DFT results

Within one-shot HSE06 on r2SCAN+rVV10 orbitals and geometries, a free-standing (001) film of 6 cation layers cut from monoclinic (P21/c) Hf0.5Zr0.5O2 (Hf and Zr in alternate planes, 2×1 cell, bare, doped with 2 In for Hf and 1 O vacancy per 53 Å² cell, dopants in the second cation layer at the face with the lower vacuum level before doping) (remark: not checked against measurements; includes a lasting rearrangement of the host) is found to have a solution energy (taking up bixbyite In2O3 and giving off monoclinic HfO2) of 0.682 eV per In. an unsupported 7-cation-layer slab model of the (0001) surface of α-Al$_{2}$O$_{3}$ (corundum, R$\bar{3}$c) (2×2 surface cell of 78 Å² with 1 In on Al sites in the outermost cation layer, unterminated, Miller indices referred to a 4.8 × 4.8 × 13.0 Å cell) was studied in r2SCAN+rVV10 (remark: not checked against measurements), where its solution energy (taking up bixbyite In2O3 and giving off corundum) equals 0.757 eV per In and its change on doping in the vacuum-level step (face near the dopants minus far face) equals -0.50 eV.